DFT results

We ran HSE06 on Ti replacing Al in zinc-blende aluminium phosphide [No. 216] (remark: less sure for a partly filled d or f shell; this method missed its lab check) and found that its charge-state transition level (+1/0) referenced to the VBM is 0.98 eV, its charge-state transition level (+1/0) under the CBM is 1.30 eV, its charge-state transition level (0/−1) referenced to the VBM is 2.12 eV and its charge-state transition level (0/−1) under the CBM is 0.17 eV.

We ran PBE0-D3(BJ)//ωB97X-D3(BJ) on gaseous Rh(EtCp)2⁻ (triplet, anion of: bis(ethylcyclopentadienyl)rhodium) (remark: a ground state's spin is unsure) and found that its S–T gap E_singlet − E_triplet (without ZPVE) is 0.05 eV.

We ran rev-vdW-DF2//r²SCAN+rVV10 on the reaction O-Sn(NMe2)3* + NH3 → O-Sn(NH2)(NMe2)2* + HNMe2 (co-reactant's ligand exchange; following O-H* + Sn(NMe2)4 → O-Sn(NMe2)3* + HNMe2; the grafted Sn is bonded to one O of the surface) on silanol-terminated SiO2(101) in the α-cristobalite structure, αOH = 4.9 OH/nm² (single silanols only) (A = 1.63 nm² per surface cell) (remark: not checked against measurements) and found that its energy of adsorption before reaction, with negative values for bound states is -0.71 eV, its energy of reaction between isolated reactants and isolated products is 0.07 eV, its best-site reaction energy including product desorption, from separated reactants to separated products (best of the sites found) is -0.04 eV, its reaction energy ΔE, separated reactants → adsorbed products (before desorption) is -0.70 eV and its desorption energy of the volatile product is 0.77 eV.

We ran r²SCAN on an O atom (bonded to 3 In; 2.86 Å from the defect) at interstitial H (charge -1; as H on metal; nearest metals In at 1.9 Å, In at 1.9 Å, In at 2.6 Å, In at 2.6 Å and In at 3.8 Å) in amorphous form of In2O3 (remark: not checked against measurements; a learned potential made the glass; usually not the lowest form at this charge; without the cell's charged background, about 0.2 eV higher per unit of positive charge; with the core hole its sign may differ) and found that its initial-state chemical shift of the O 1s binding energy from its mean in the defect-free film is -0.35 eV and its change in the atom's initial-state O 1s binding energy on introducing the defect is -0.25 eV.

We ran ωB97M-V/SMD//B3LYP-D4 with no outer waters and a literature proton hydration energy on [SnCl(OH)3(H2O)2](aq) + H⁺(aq) + Cl⁻(aq) = [SnCl2(OH)2(H2O)2](aq) + H2O (remark: not checked against measurements, and ωB97M-V/SMD's mean absolute error on binding constants is 8.1 log units) and found that its log_10 K (25 °C) is 7.1 and its standard Gibbs free energy of reaction at 25 °C is -40.8 kJ mol⁻¹.

We ran r²SCAN+rVV10 on orthorhombic antipolar Hf0.5Zr0.5O2 (space group No. 61, Pbca) containing magnesium on 3.12% of its cation sites and charge-balancing oxygen vacancies on 1.56% of its O sites (on a (001) polar-phase template at +2% epitaxial strain, in its own energetically favored orientation, one Zr16Hf15MgO63 quasirandom configuration) (remark: not checked against measurements) and found that its total energy difference with respect to the Pca2_1 ferroelectric film is -23.7 meV per formula unit.

We ran r²SCAN on vanadium (V, which isn't a vacancy) on Si's site in alpha-Si3N4 [P31c] (on the 6c site with 4 N neighbours at a mean 1.74 Å) and found that its number of unpaired electrons in the +1 charge state is 0.0, its number of unpaired electrons in the 0 charge state is 1, its number of unpaired electrons in the -1 charge state is 2, its number of unpaired electrons in the -2 charge state is 3, its V site-projected magnetic moment inside the PAW augmentation sphere, defect charge 0 is 0.96 μB and its V site-projected magnetic moment inside the PAW augmentation sphere, defect charge -1 is 1.79 μB.

When a periodically ordered alloy containing 1 Sn_Si per 16 Si lattice sites in Si (elemental silicon) [No. 227] (F-43m Si15Sn cell, zero net charge, (111)[11-2] shear deformation with all other strains free to relax) is calculated with r²SCAN, the τ_true at shear strain γ = 1.4% is 0.78 GPa, the τ_true at shear strain γ = 3.5% is 1.88 GPa, the τ_true at shear strain γ = 7% is 3.55 GPa, the τ_true at shear strain γ = 10.5% is 4.90 GPa, the τ_true at shear strain γ = 14% is 5.98 GPa and the τ_true at shear strain γ = 17.5% is 6.73 GPa.

When the reaction Al(CH2CHCH2)I2* → Al(CH2CHCH2)I* + I* on Al/Ni-terminated NiAl(110) is calculated with rev-vdW-DF2 (remark: this method missed its lab check), the transition-state energy referenced to the vapor-phase reactant is -2.16 eV.

We ran r²SCAN with semicore states on a Zn atom (bonded to 4 O at 1.90 to 1.97 Å) in a-InGaZnO4 (cooling rate 3 K/ps) (defect-free quenched configuration #2) (remark: such values missed their lab check; a learned potential made the glass) and found that its ⁶⁷Zn C_Q is -13.6 MHz.

When the reaction Al(C2H5)2Cl* → Al(C2H5)Cl* + C2H5* on Al/Sc-terminated Al3Sc(111) is calculated with r²SCAN+rVV10//rev-vdW-DF2 (remark: the same calculation in rev-vdW-DF2 missed its lab check), the reaction barrier measured from the adsorbed reactant is 0.47 eV and the transition-state energy referenced to the vapor-phase reactant is -1.27 eV.

We ran r²SCAN+rVV10 on a free-standing (100) film of 8 cation layers cut from tetragonal (P42/nmc) HfO2 (indexed on a 3.6 × 3.6 × 5.2 Å cell, with 4 H2O taken up on each face per 37 Å² cell) (remark: not checked against measurements) and found that its relative energy of the parent bulk polymorph, referenced to bulk monoclinic P21/c is 127.8 meV per cation.

We ran ωB97M-V//r²SCAN+rVV10 with a CCSD(T) cluster correction on the reaction Si-H* + BCl3 → Si-BCl2* + HCl (ligand exchange on a hydrogen-ended surface) on Si0.5Ge0.5(100)-(2×1):H surface (one H per dimer atom) (A = 1.22 nm² per surface cell) (remark: not checked against measurements; one random arrangement of the alloy) and found that its energy of adsorption before reaction, with negative values for bound states is -0.34 eV, its energy of reaction between isolated reactants and isolated products is 0.49 eV, its reaction energy ΔE, separated reactants → adsorbed products (before desorption) is 0.30 eV and its desorption energy of the volatile product is 0.19 eV.

When Si(OSiH3)(OH)2–CH3 + F⁻(aq) (Si–C cleavage, low-k OSG cluster model) (microsolvated by 3 extra waters, 1 mol/L etchant, associative route) is calculated with ωB97M-V/C-PCM//B3LYP-D4 (remark: this method missed its lab check), the activation free energy at 25 °C (largest rise from the reactants or any earlier minimum) is 158.4 kJ mol⁻¹ and the log10 k (Eyring, per bond, k in s⁻¹, 25 °C, 1 M etchant) is -15.0.

We ran r²SCAN+rVV10 on V_O at the 180° domain wall parallel to (010) in the polar orthorhombic Pca2₁ phase of Hf0.5Zr0.5O2 (with the tetragonal pattern reversed and the polar layers in register, which is locally Pbca, cations ordered in planes that alternate along c, at +1% biaxial strain across the polar axis, charge 0, defect at (0.25, 0.25, 0.25) of the non-polar parent's cell, 4-fold O site, one defect per 53 Å² of wall, wall moving with oxygen crossing the cation plane) (remark: not checked against measurements) and found that its easier-direction activation barrier for a domain-wall step across the defect is 0.818 eV, its migration barrier for the domain-wall step through the defect, harder direction is 0.823 eV, its overall barrier to wall passage through the defect, lower-barrier direction is 0.818 eV, its overall energy barrier for the domain wall to pass the defect, harder direction is 0.823 eV and its barrier to domain-wall motion in the defect-free reference, same wall area is 0.780 eV.

When a Ga atom (neighbours O at 1.85, 1.85, 1.88 and 1.88 Å; nearest metal Ga at 3.02 Å; 2.41 Å from the defect) at an O vacancy holding two H (charge +1; as two H on metals; the missing O was bonded to 3 Ga and 1 Zn; nearest metals Ga at 1.8 Å, Ga at 2.0 Å, Ga at 2.4 Å, Zn at 2.5 Å and Ga at 3.5 Å) in a-InGaZnO (In:Ga:Zn = 1:4:1) is calculated with r²SCAN (remark: a learned potential made the glass; the structure isn't a minimum in HSE06; this form is never the stable one in HSE06), the s-projected atomic spin population (PAW sphere) is -0.001 electrons, the p contribution to the atom's net spin in its projector augmented-wave (PAW) sphere is -0.002 electrons and the nd↑ − nd↓ in the atom's PAW sphere is 0.000 electrons.

When the gas-phase abstraction Cu(acac)2 + CH3 → Cu(CH3C(O)CHC(CH2)O)(acac) + CH4 (acac: acetylacetonate) is calculated with ωB97M-V//ωB97X-D3(BJ) (remark: this method missed its lab check on transition metals' reaction enthalpies), the ΔH_rxn at 298 K is -42.8 kJ mol⁻¹, the reaction Gibbs energy ΔrG at 100 °C and 1 bar is -43.9 kJ mol⁻¹, the reaction Gibbs energy ΔrG at 200 °C and 1 bar is -44.3 kJ mol⁻¹, the reaction Gibbs energy ΔrG at 300 °C and 1 bar is -44.6 kJ mol⁻¹ and the reaction Gibbs energy ΔrG at 400 °C and 1 bar is -44.9 kJ mol⁻¹.

We ran r²SCAN+rVV10 on the tetragonal (P42/nmc) phase of Hf0.5Zr0.5O2 doped with Ca on 6.25% of cation sites, with 3.12% of the O sites vacant for charge compensation (on a (111) polar-phase template at +2% epitaxial strain, in its own energetically favored orientation, one Hf15Zr15Ca2O62 quasirandom configuration) (remark: the tetragonal cell is distorted, and is tetragonal only on average) and found that its average Bader charge of Ca is 1.60 e, its average Bader charge of Hf is 2.73 e, its average Bader charge of Zr is 2.69 e and its average Bader charge of O is -1.36 e.

We ran rev-vdW-DF2 on the reaction Mo(NH3)F* → Mo(NH2)F* + H* on Mo/N-terminated β-Mo2N(001) (remark: this method puts whole depositions too far uphill) and found that its reaction energy with each species adsorbed separately is -1.14 eV.

We ran HSE06 on r²SCAN+rVV10 geometries on vacancy-compensated Zr-doped AlN in the layered hexagonal phase, kept flat, with 12.5% Zr and 4.17% vacancies per cation site (fully relaxed, single Al40Zr6N48 SQS) (remark: not checked against measurements) and found that its valence band edge relative to the wurtzite VBM, with levels aligned at the anions is 0.35 eV and its conduction band edge position relative to the wurtzite conduction band edge, aligned at the anions is 0.05 eV.

We ran harmonic transition-state theory on r²SCAN+rVV10//rev-vdW-DF2 on decomposition of adsorbed SiHN(CH3)2 to adsorbed N(CH3)2 and adsorbed SiH on the W(110) surface (remark: the same calculation in rev-vdW-DF2 missed its lab check on barriers) and found that its log10(k1/s⁻¹), forward step, T = 200 °C is 10.4, its log10(k1/s⁻¹), forward step, T = 300 °C is 11.0, its log10(k1/s⁻¹), forward step, T = 400 °C is 11.4 and its log10 of the backward rate constant in site⁻¹ s⁻¹ at 300 °C and unit coverages is 5.5.

We ran HISS on interstitial H in amorphous In-Ga-Zn oxide (In:Ga:Zn = 2:1:3) (162-atom sample no. 2, Fermi level at the conduction band minimum, against ½H2) (remark: a learned potential made the glass; not checked against measurements) and found that its formation energy E^f[X^q] of the lowest-energy site, q = +1 is -0.93 eV and its formation energy of the charge -1 defect at its most stable site, with only hydrides counted in the -1 state is 0.33 eV.

When an isolated pair of neutral S and Fe atoms (lowest electronic state found, positive if the Fe end is positive) is calculated with scalar-relativistic r²SCAN, the μ(R = 0.5 Å) is 4.96 D, the μ(R = 0.6 Å) is 4.40 D, the μ(R = 0.7 Å) is 3.75 D, the μ(R = 0.8 Å) is 3.49 D, the μ(R = 0.9 Å) is 2.61 D and the μ(R = 1 Å) is 1.90 D.

When a 6-atom indium nucleus on the surface of monolayer MoS2 (no chemical reaction with the support) is calculated with HSE06+D3(BJ)//r²SCAN+rVV10 (remark: the same calculation in r2SCAN+rVV10 missed its lab check; a larger cell may hold a lower, longer shape), the energy of the heaped or upright form less the flat-lying form is 0.34 eV.

When *CHC(O)O → *CC(O)O + *H over Mo(321) is calculated with harmonic transition-state theory on optB88-vdW//rev-vdW-DF2 (remark: the same calculation in rev-vdW-DF2 missed its lab check on barriers), the log10(k1/s⁻¹), forward step, T = 200 °C is 9.6, the log10(k1/s⁻¹), forward step, T = 300 °C is 10.3, the log10(k1/s⁻¹), forward step, T = 400 °C is 10.8 and the log10 of the backward rate constant in site⁻¹ s⁻¹ at 300 °C and unit coverages is 4.4.

We ran r²SCAN+rVV10 on tricarbonyl(trimethylenemethane)ruthenium adsorbed on a full inhibitor layer of ethanol (bound by EtOH → C2H5O* + ½ H2; 5.7 per nm²), less one molecule per cell, on bare Ru(0001) surface (A = 1.57 nm² per cell) (remark: not checked against measurements; it binds more strongly between the inhibitors) and found that its E_ads of the molecule (negative = bound) is -0.42 eV.

We ran PBEsol ΔSCF on r²SCAN+rVV10 geometries on a surface O atom (bonded to 2 Ti, and to Mo of the adsorbate; 0.1 Å above the adsorbate-free surface's top heavy atom) beside the adsorbed product of the step MoO2Cl* → MoO2* + Cl* (earlier: MoO2Cl2 dissociates at its bond to Cl) on pristine anatase TiO2(101) (adsorption density 0.86 nm⁻²) (remark: its lab check passed, but had no case like this; the product may have lower forms) and found that its O 1s XPS binding energy referred to the vacuum level of the surface before adsorption and calibrated to a single measured peak is 536.37 eV and its O 1s BE shift from the substrate signal is 0.70 eV.

When the band of the antisymmetric deformation of CH3 bonded to O (mixed with the antisymmetric deformation of CH3 bonded to C; 2 modes per cell) at the reacting site after the step O-H* + Hf(MeCp)2Me(OMe) → O-Hf(MeCp)2(OMe)* + CH4 on hydroxylated α-Al2O3(0001) surface with 15.3 bridging OH groups per nm² (in-plane cell area of 1.4 nm²) is calculated with r²SCAN+rVV10 (remark: not checked against measurements; the product may have lower forms), the out-of-plane IR intensity per cell is 0.1 km/mol.

We ran scalar-relativistic r²SCAN on a free pair of neutral phosphorus and bromine atoms (energetically most favorable electronic state identified) and found that its highest occupied molecular orbital (HOMO) energy at r = 1.1 Å is -3.37 eV, its highest occupied molecular orbital (HOMO) energy at r = 1.2 Å is -3.51 eV, its highest occupied molecular orbital (HOMO) energy at r = 1.3 Å is -3.71 eV, its highest occupied molecular orbital (HOMO) energy at r = 1.4 Å is -3.95 eV, its highest occupied molecular orbital (HOMO) energy at r = 1.5 Å is -4.22 eV and its highest occupied molecular orbital (HOMO) energy at r = 1.6 Å is -4.50 eV.

When 4H-SiC:Bi (P63mc, [Bi] = 1.0×10²¹ cm⁻³, 2.08% of Si sites) (ordered array of neutral impurities on quasi-cubic (k) sites, 4 nearest-neighbor C, pure host's r2SCAN lattice, local symmetry 3m, spin-orbit coupling neglected) is calculated with LAK on r²SCAN geometries (remark: not checked against measurements; another form is close in energy, and other methods may prefer it), the bismuth character of the conduction band edge is 5.8 % and the Ec(minority spin) − Ec(majority spin) is 0.036 eV.

We ran RPBE + transition-state theory with a kT/h prefactor on oxygen vacancy near the SiO2/Si(001) interface (0.0 Å into the Si from interface 1, total charge 0, reaction: Si-Si + H2 → Si-H + H-Si) (remark: one path at one site in one model; the reactants have a lower arrangement; not checked against measurements) and found that its log10(k_forward [s⁻¹]), ZPE included, at 125 °C is -3.1 and its log10(k_forward [s⁻¹]), ZPE included, at 400 °C is 3.7.

We ran r²SCAN on wurtzite ZnO with Be on 25% of the cation sites (stress-free, one quasi-random Zn36Be12O48 cell, single domain) (remark: not checked against measurements) and found that its elastic modulus C11 is 243 GPa, its elastic modulus C12 is 129 GPa, its elastic modulus C13 is 112 GPa, its elastic modulus C33 is 248 GPa and its elastic modulus C44 is 52 GPa.